Relaxed structures from a DFT study of Mn on B's site at the P core of the 30° Shockley partial in BP (F-43m)

They can include metastable forms and reference structures, such as a clean host or a free molecule. Learned potentials proposed many of the starting structures, and made any amorphous part.

The defect in the dipole's cell (B287MnP288, charge -2, net moment 4 μB), relaxed in r2SCAN:
576
Lattice="17.1489 -15.7539 0.7958 16.2748 15.7539 -0.6512 0 0 12.8304" pbc="T T T"
P 10.03 7.57 -0.244
B 11.891 8.214 -0.152
B 22.996 8.191 -0.194
P 13.771 4.905 -0.097
P 19.337 4.911 -0.08
B 15.625 5.56 -0.077
B 21.173 5.573 -0.123
P 15.608 7.524 -0.091
P 21.157 7.527 -0.132
B 17.46 8.176 -0.087
P 17.466 10.138 -0.067
P 11.902 10.179 -0.134
B 13.772 10.816 -0.075
B 19.315 10.788 -0.085
P 17.549 2.289 -0.009
Mn 7.982 2.844 -0.046
B 13.827 2.938 -0.041
B 19.381 2.95 -0.035
P 19.338 12.748 -0.033
P 13.815 12.779 -0.012
B 15.685 13.433 0.012
P 15.799 -0.334 0.091
B 12.13 0.306 0.088
B 17.626 0.324 0.07
B 10.371 -2.35 0.245
B 21.468 -2.277 0.214
P 10.33 -0.377 0.156
P 23.415 -5.541 0.36
B 8.581 -5.023 0.382
B 25.288 -4.86 0.45
P 8.576 -3.107 0.375
P 25.291 -2.858 0.408
P 6.721 -5.626 0.471
B 4.9 -2.363 0.582
B 27.208 -2.251 0.73
P 4.944 -0.379 0.714
B 3.163 0.327 0.786
P 32.952 -0.335 0.926
B 31.14 0.336 0.97
P 3.331 2.309 0.965
B 5.226 2.934 1.003
P 27.362 -0.282 1.09
P 5.307 4.917 1.081
B 27.596 3.023 1.229
P 27.618 4.964 1.258
B 7.182 5.603 1.254
B 9.07 8.221 1.325
P 25.766 2.396 1.413
P 10.968 4.894 1.43
B 23.935 5.609 1.375
P 23.925 7.549 1.382
B 22.142 2.969 1.507
P 16.563 4.906 1.536
P 22.106 4.927 1.468
B 12.828 5.561 1.488
B 18.407 5.562 1.525
P 12.817 7.535 1.468
P 18.388 7.521 1.512
B 14.679 8.183 1.509
B 20.232 8.174 1.484
P 20.233 10.129 1.5
P 14.69 10.151 1.53
B 16.55 10.801 1.547
P 7.679 -0.535 1.649
B 20.406 0.335 1.646
P 9.329 2.119 1.622
P 14.774 2.285 1.592
P 20.319 2.298 1.568
B 11.091 2.915 1.557
B 16.613 2.942 1.584
P 16.588 12.767 1.604
B 18.442 13.423 1.597
B 16.813 -12.772 1.744
P 13.041 -0.346 1.719
P 18.577 -0.329 1.677
P 24.073 -0.273 1.67
B 14.867 0.319 1.686
P 14.959 -13.434 1.752
P 16.863 -10.808 1.803
B 18.724 -10.155 1.818
P 18.744 -8.188 1.845
B 15.035 -7.531 1.843
P 15.021 -5.572 1.835
B 16.866 -4.914 1.823
P 16.824 -2.951 1.779
B 13.118 -2.311 1.794
B 18.667 -2.293 1.776
B 9.438 0.209 1.792
B 13.185 -10.141 1.853
P 13.191 -8.187 1.872
B 20.606 -7.534 1.885
P 20.6 -5.563 1.871
B 11.325 -4.944 1.889
B 22.459 -4.894 1.931
P 11.293 -2.987 1.855
P 22.428 -2.924 1.865
B 24.281 -2.229 1.924
P 24.339 -8.18 2.046
B 9.501 -7.567 1.968
P 9.494 -5.627 1.974
B 7.651 -2.435 1.975
B 25.76 0.538 1.988
P 26.232 -5.544 2.099
B 5.802 -4.983 2.101
P 5.814 -3.039 2.135
B 28.116 -4.916 2.254
P 28.152 -2.946 2.322
B 6.023 0.289 2.284
B 30.053 -2.311 2.396
P 2.252 -0.342 2.371
B 0.436 0.331 2.417
P 30.236 -0.332 2.56
B 28.459 0.338 2.637
P 6.231 2.251 2.599
P 28.508 2.332 2.777
P 8.144 4.862 2.89
B 26.698 5.617 2.884
B 8.175 2.846 2.98
B 24.838 3.117 2.979
P 24.84 5.016 2.974
B 10.012 5.548 2.994
P 10.006 7.539 2.962
B 23.003 8.18 3.015
P 23.056 2.336 3.115
P 13.777 4.905 3.115
P 19.341 4.91 3.128
B 15.628 5.562 3.132
B 21.179 5.571 3.084
P 15.611 7.526 3.117
P 21.16 7.525 3.075
B 11.877 8.191 3.057
B 17.464 8.179 3.12
P 17.472 10.143 3.14
P 11.891 10.168 3.076
B 13.765 10.809 3.137
B 19.324 10.796 3.122
B 23.089 0.357 3.221
P 12.022 2.273 3.181
P 17.555 2.289 3.2
B 13.852 2.938 3.191
B 19.388 2.949 3.172
P 13.806 12.776 3.201
P 19.358 12.761 3.17
B 15.677 13.43 3.225
P 17.708 -13.438 3.341
P 15.812 -0.334 3.298
P 21.303 -0.313 3.284
B 12.102 0.3 3.318
B 17.643 0.325 3.275
B 14.067 -12.762 3.384
B 19.571 -12.779 3.364
P 14.099 -10.802 3.436
P 19.646 -10.813 3.422
B 15.948 -10.148 3.418
P 15.96 -8.186 3.442
B 17.813 -7.532 3.445
P 17.801 -5.568 3.436
B 14.092 -4.921 3.44
P 14.052 -2.961 3.4
P 19.612 -2.948 3.404
B 15.887 -2.298 3.373
B 21.457 -2.276 3.425
P 10.286 -0.419 3.406
B 21.526 -10.171 3.474
P 10.427 -8.201 3.55
P 21.544 -8.189 3.504
B 12.267 -7.538 3.489
P 12.255 -5.586 3.483
B 19.654 -4.912 3.455
B 10.371 -2.361 3.479
B 23.409 -7.511 3.607
P 23.414 -5.535 3.574
B 8.565 -4.975 3.592
P 8.547 -3.022 3.59
P 25.303 -2.869 3.611
P 6.723 -5.626 3.68
B 25.292 -4.864 3.656
B 4.936 -2.344 3.779
B 27.231 -2.263 3.92
P 5.06 -0.361 3.888
B 25.795 0.533 3.875
B 3.229 0.32 3.961
P 3.371 2.301 4.144
P 27.472 -0.296 4.189
P 32.934 -0.337 4.155
B 31.115 0.334 4.204
B 5.278 2.936 4.207
P 5.312 4.912 4.29
B 27.609 3.03 4.406
B 7.197 5.544 4.449
P 25.789 2.391 4.477
P 27.622 4.968 4.457
B 9.068 8.213 4.532
P 10.962 4.892 4.637
B 23.934 5.611 4.61
P 23.925 7.55 4.608
P 9.128 2.229 4.675
B 11.004 2.917 4.716
B 22.139 2.97 4.725
P 16.566 4.906 4.744
P 22.105 4.929 4.685
B 12.826 5.557 4.696
B 18.409 5.562 4.731
P 12.814 7.529 4.675
P 18.388 7.522 4.719
B 14.678 8.18 4.715
B 20.232 8.174 4.69
P 14.691 10.147 4.737
P 20.232 10.129 4.708
P 24.179 -0.266 4.766
P 14.789 2.285 4.806
P 20.317 2.299 4.785
B 16.623 2.943 4.797
B 16.552 10.8 4.753
P 16.593 12.765 4.807
B 18.451 13.425 4.797
P 13.053 -0.347 4.921
P 18.568 -0.329 4.902
B 14.876 0.319 4.89
B 20.39 0.335 4.876
P 14.951 -13.434 4.968
B 16.805 -12.772 4.958
P 16.861 -10.807 5.012
B 18.724 -10.153 5.027
P 15.021 -5.571 5.043
B 16.865 -4.914 5.031
P 16.823 -2.952 4.989
B 13.121 -2.312 5.001
B 18.664 -2.293 4.986
B 9.299 0.274 4.963
B 13.186 -10.138 5.057
P 13.192 -8.186 5.08
P 18.743 -8.185 5.053
B 15.035 -7.53 5.051
B 20.607 -7.533 5.092
P 20.603 -5.559 5.078
B 11.328 -4.95 5.099
B 22.463 -4.884 5.139
P 11.299 -2.998 5.066
P 22.438 -2.912 5.071
B 24.304 -2.221 5.115
P 24.352 -8.211 5.232
B 9.5 -7.565 5.17
P 9.494 -5.625 5.171
B 7.632 -2.431 5.242
P 26.228 -5.547 5.307
B 5.797 -4.981 5.309
P 5.804 -3.038 5.35
B 28.108 -4.916 5.466
P 28.141 -2.939 5.538
P 7.637 -0.536 5.526
B 5.929 0.308 5.541
B 30.035 -2.308 5.61
P 2.285 -0.342 5.557
B 0.467 0.329 5.606
P 30.149 -0.324 5.793
P 6.195 2.264 5.834
B 28.307 0.361 5.873
P 28.46 2.338 5.988
P 8.129 4.867 6.11
B 26.704 5.605 6.09
B 8.131 2.866 6.17
B 24.9 2.964 6.179
P 24.872 4.935 6.177
B 10.005 5.546 6.203
P 10.003 7.536 6.169
B 22.997 8.192 6.221
P 23.082 2.317 6.317
P 13.773 4.906 6.32
P 19.339 4.911 6.336
B 15.627 5.56 6.338
B 21.174 5.574 6.293
P 15.609 7.525 6.324
P 21.158 7.528 6.283
B 11.876 8.187 6.262
B 17.462 8.177 6.328
P 17.468 10.141 6.348
P 11.892 10.164 6.281
B 13.766 10.806 6.34
B 19.319 10.792 6.329
B 23.224 0.362 6.402
P 11.974 2.273 6.363
P 17.557 2.289 6.409
B 13.825 2.94 6.379
B 19.386 2.951 6.381
P 13.811 12.773 6.402
P 19.346 12.756 6.379
B 15.683 13.429 6.425
P 17.726 -13.44 6.535
P 15.8 -0.336 6.511
P 21.375 -0.313 6.472
B 12.121 0.308 6.508
B 17.627 0.324 6.488
B 14.039 -12.768 6.592
B 19.601 -12.781 6.554
P 14.089 -10.805 6.644
P 19.652 -10.814 6.625
B 15.941 -10.149 6.624
P 15.958 -8.186 6.649
P 17.802 -5.566 6.642
B 14.089 -4.922 6.649
P 14.049 -2.961 6.61
P 19.617 -2.943 6.609
B 15.884 -2.299 6.583
B 21.467 -2.272 6.629
P 10.314 -0.366 6.571
B 21.529 -10.173 6.683
P 21.545 -8.194 6.709
B 12.266 -7.544 6.698
B 17.811 -7.53 6.651
P 12.252 -5.591 6.693
B 19.656 -4.909 6.661
B 10.364 -2.344 6.665
P 10.423 -8.202 6.758
B 23.416 -7.537 6.802
P 23.416 -5.545 6.774
B 8.579 -5.015 6.8
P 8.57 -3.096 6.794
P 25.291 -2.859 6.823
P 6.723 -5.625 6.886
B 25.288 -4.862 6.864
B 4.912 -2.345 6.989
B 27.207 -2.252 7.145
P 4.974 -0.352 7.124
B 3.177 0.325 7.191
P 32.952 -0.338 7.336
B 31.139 0.335 7.381
P 3.352 2.305 7.359
B 5.261 2.942 7.43
P 27.362 -0.282 7.505
P 5.303 4.917 7.508
B 27.595 3.024 7.644
P 27.618 4.964 7.673
B 7.187 5.553 7.665
B 9.067 8.213 7.738
P 9.13 2.238 7.849
P 25.765 2.396 7.828
P 10.961 4.897 7.845
B 23.935 5.61 7.791
P 23.925 7.55 7.797
B 11 2.924 7.919
B 22.144 2.969 7.924
P 22.107 4.928 7.884
B 12.825 5.559 7.902
B 18.407 5.561 7.939
P 12.813 7.53 7.883
P 18.388 7.521 7.927
B 14.676 8.181 7.923
B 20.232 8.174 7.898
P 14.688 10.148 7.945
P 20.232 10.128 7.915
P 14.777 2.285 8.002
P 20.321 2.299 7.985
B 16.616 2.942 7.997
P 16.563 4.905 7.951
B 16.548 10.799 7.961
P 16.586 12.765 8.017
B 18.441 13.421 8.007
B 16.803 -12.772 8.148
P 13.03 -0.342 8.138
P 18.578 -0.329 8.093
P 24.073 -0.272 8.085
B 14.862 0.32 8.103
B 20.407 0.336 8.062
P 14.953 -13.434 8.161
P 16.861 -10.807 8.214
B 18.722 -10.152 8.228
B 16.866 -4.914 8.239
P 16.825 -2.952 8.196
B 13.114 -2.308 8.209
B 18.667 -2.293 8.191
P 7.646 -0.542 8.16
B 9.361 0.287 8.151
B 13.184 -10.142 8.269
P 13.191 -8.189 8.288
P 18.742 -8.185 8.256
B 15.035 -7.531 8.258
B 20.604 -7.532 8.296
P 15.022 -5.572 8.25
P 20.599 -5.561 8.283
B 11.323 -4.943 8.303
B 22.458 -4.89 8.34
P 11.288 -2.985 8.267
P 22.427 -2.921 8.277
B 24.281 -2.228 8.338
P 24.349 -8.206 8.44
B 9.5 -7.564 8.384
P 9.492 -5.622 8.392
B 7.643 -2.437 8.405
B 25.76 0.537 8.403
P 26.23 -5.549 8.512
B 5.799 -4.983 8.513
P 5.808 -3.041 8.547
B 28.114 -4.92 8.668
P 28.151 -2.948 8.736
B 5.996 0.287 8.734
B 30.052 -2.313 8.81
P 2.251 -0.345 8.777
B 0.435 0.329 8.823
P 30.237 -0.334 8.973
P 6.19 2.254 9.036
B 28.46 0.338 9.05
P 28.508 2.332 9.191
B 8.126 2.868 9.349
P 8.126 4.875 9.317
B 26.699 5.617 9.299
B 24.838 3.117 9.395
P 24.84 5.017 9.39
B 10.004 5.55 9.411
P 10.003 7.54 9.378
B 23.002 8.181 9.429
P 23.057 2.336 9.532
P 13.772 4.905 9.526
P 19.341 4.91 9.543
B 15.625 5.56 9.545
B 21.179 5.571 9.5
P 15.608 7.524 9.531
P 21.16 7.526 9.49
B 11.876 8.191 9.471
B 17.461 8.176 9.534
P 11.89 10.168 9.491
B 19.317 10.789 9.536
B 23.09 0.357 9.636
P 11.983 2.276 9.566
P 17.555 2.289 9.613
B 13.83 2.937 9.576
B 19.387 2.949 9.587
P 17.467 10.139 9.554
B 13.764 10.808 9.551
P 19.347 12.749 9.584
P 13.807 12.776 9.615
B 15.678 13.43 9.639
P 17.697 -13.438 9.733
B 19.55 -12.776 9.746
P 15.811 -0.334 9.711
P 21.304 -0.314 9.7
B 12.077 0.309 9.73
B 17.642 0.325 9.69
B 14.067 -12.762 9.797
P 19.638 -10.81 9.83
B 15.947 -10.149 9.831
P 14.051 -2.96 9.813
P 19.612 -2.948 9.819
B 15.886 -2.298 9.787
B 21.457 -2.276 9.839
P 10.243 -0.378 9.796
P 14.099 -10.802 9.851
B 21.516 -10.162 9.892
P 15.96 -8.186 9.856
P 21.539 -8.185 9.914
B 12.267 -7.538 9.903
B 17.812 -7.532 9.859
P 12.254 -5.585 9.896
P 17.801 -5.568 9.85
B 14.091 -4.921 9.854
B 19.654 -4.912 9.87
B 10.357 -2.34 9.869
P 10.427 -8.201 9.965
B 23.406 -7.51 9.999
P 23.413 -5.533 9.973
B 8.562 -4.972 10.014
P 8.543 -3.019 10.013
P 25.303 -2.869 10.024
P 6.721 -5.625 10.095
B 25.292 -4.863 10.067
B 4.918 -2.367 10.187
B 27.232 -2.262 10.334
P 5.013 -0.399 10.3
B 25.796 0.533 10.29
B 3.203 0.317 10.375
P 3.307 2.307 10.522
P 27.473 -0.295 10.603
P 32.934 -0.336 10.568
B 31.116 0.334 10.617
B 5.16 2.944 10.57
P 5.295 4.92 10.704
B 27.612 3.029 10.822
B 7.173 5.612 10.843
P 25.791 2.391 10.893
P 27.623 4.967 10.872
B 9.068 8.224 10.945
P 9.18 2.209 10.972
B 23.934 5.611 11.025
P 23.925 7.55 11.023
B 11.013 2.922 11.114
B 22.138 2.97 11.141
P 10.96 4.901 11.053
P 22.104 4.929 11.1
B 12.824 5.56 11.108
B 18.406 5.561 11.146
P 12.815 7.533 11.091
P 18.386 7.52 11.134
B 14.678 8.181 11.13
B 20.23 8.173 11.106
P 20.229 10.126 11.124
P 24.179 -0.267 11.181
P 14.774 2.285 11.207
P 20.315 2.298 11.2
B 16.613 2.942 11.204
P 16.562 4.906 11.157
P 14.691 10.149 11.152
B 16.551 10.799 11.168
P 16.591 12.765 11.223
B 18.447 13.422 11.214
P 13.047 -0.344 11.327
P 18.568 -0.329 11.316
B 14.871 0.32 11.299
B 20.39 0.334 11.291
P 14.953 -13.434 11.38
B 16.808 -12.772 11.367
P 16.861 -10.808 11.426
B 18.721 -10.153 11.44
B 16.865 -4.915 11.447
P 16.823 -2.952 11.404
B 13.118 -2.309 11.411
B 18.664 -2.293 11.401
B 9.284 0.276 11.387
B 13.187 -10.139 11.472
P 13.192 -8.186 11.494
P 18.743 -8.186 11.467
B 15.036 -7.53 11.466
B 20.606 -7.53 11.506
P 15.021 -5.571 11.458
P 20.602 -5.559 11.492
B 11.325 -4.944 11.506
B 22.465 -4.889 11.549
P 11.294 -2.986 11.465
P 22.439 -2.915 11.483
B 24.305 -2.222 11.529
P 24.336 -8.175 11.625
B 9.501 -7.568 11.585
P 9.495 -5.629 11.585
P 26.229 -5.541 11.721
B 5.795 -4.984 11.724
B 7.626 -2.423 11.673
P 5.797 -3.042 11.767
B 28.111 -4.911 11.881
B 5.837 0.239 11.942
P 28.143 -2.936 11.953
B 30.038 -2.306 12.025
P 7.605 -0.521 12.032
P 2.273 -0.342 11.976
B 0.46 0.33 12.025
P 5.925 2.17 12.143
P 30.152 -0.323 12.209
B 28.309 0.362 12.289
P 28.464 2.338 12.404
P 8.136 5.083 12.491
B 26.705 5.604 12.505
B 24.9 2.963 12.594
P 24.872 4.935 12.592
B 10.029 5.604 12.613
P 23.081 2.316 12.732
B 23.224 0.361 12.817
P 11.983 2.272 12.777
P 21.376 -0.316 12.887
P 17.721 -13.438 12.953
B 14.046 -12.768 13.009
B 19.589 -12.781 12.971
P 19.647 -10.814 13.041
B 15.944 -10.151 13.041
P 14.048 -2.961 13.022
P 19.618 -2.944 13.025
B 15.882 -2.298 12.996
P 14.091 -10.805 13.06
B 21.52 -10.167 13.098
P 15.959 -8.187 13.065
P 21.543 -8.19 13.125
B 12.266 -7.541 13.111
B 17.813 -7.532 13.068
P 12.251 -5.586 13.104
P 17.803 -5.567 13.058
B 14.089 -4.922 13.062
B 19.657 -4.91 13.077
P 10.424 -8.204 13.172
B 23.411 -7.527 13.218
